First-principles data

[PBE] tetragonal N5Ta4 (I4/m, tetragonal), +1% equibiaxial strain in (110): density of states within about 0.2 eV of the Fermi energy = 0.171 states/eV per atom
[GW (G0W0 from PBE)] cubic ordered Si0.875Ge0.125 (P-43m, cubic): computed electronic band gap = 0.90 eV